Calculated properties

bixbyite indium(III) oxide (space group Ia$\bar{3}$), $\mathrm{Al_{In}}$-$\mathrm{Al_{In}}$, charge +1, spin 1/2, on the In site with 6 O at a mean 2.18 Å and the In site with 6 O at a mean 2.19 Å, about C1 symmetry, nucleus: In with 6 O at 2.17 to 2.22 Å, 3.88 Å from the atom with the most spin
functional: HSE06 hybrid DFT
remark: the isotropic part lacks core polarization
smallest-magnitude principal component of the indium-115 hyperfine interaction: -45.2 MHz
principal ¹¹⁵In hyperfine coupling constant of intermediate magnitude: -50.8 MHz
¹¹⁵In HFC tensor principal value of greatest magnitude: -51.2 MHz